{"compound": "SrMg2Bi2", "space_group": "P-3m1", "method": "PET-OMAD-S+D3(BJ) (machine-learned potential)", "cell volume per atom [A^3/atom]": 29.7}
{"compound": "AsBrMnNi", "space_group": "P3m1", "system": "pressure: 16 GPa", "method": "GGA-PBE", "DOS within ~0.2 eV of E_F [states/eV per atom]": 0.444, "average Fermi velocity [10⁵ m/s]": 2.987, "electron spin polarization in an energy window around E_F [%]": 34.90, "max. atomic spin moment m_s [μ_B]": 3.213}